{"compound": "ZrTa2N", "space_group": "P4/nmm", "method": "GGA-PBEsol", "mean atomic volume [Å³/atom]": 15.1}